Calculated properties

PET-MAD-S 1.6 (machine-learned potential) run on MgBeSi2P4 (I-4, no. 82) finished: incompressibility = 83 GPa
HSE06 run on HfAgRbF6 (P312, no. 149) finished: incompressibility = 19 GPa
PBEsol run on YSrSi4 (I-4m2, no. 119) finished: incompressibility = 72 GPa
PBEsol run on Zn3Ag2Sc (P6/mmm, no. 191) finished: incompressibility = 104 GPa
rVV10 run on ScV3O4Br4 (Fmm2) finished: incompressibility = 44 GPa
PBEsol run on Li2YAlSeS3 (Pm) finished: incompressibility = 54 GPa
PBEsol run on Ag2In2Te3Se (C2) finished: incompressibility = 46 GPa
PBEsol run on LuCsSeTe (R3m, no. 160) finished: incompressibility = 34 GPa